Simulation summary

When neutral Li_{i} in niobium phosphide (space group I4_1md) (36-atom supercell) is calculated with PBEsol, the largest shift of a host atom is 0.168 Å.
We ran r²SCAN on Zn_{Fe} in AlFe2V (space group Fm-3m) (substitution level 1/16) and found that its substitution energy is 1.08 eV.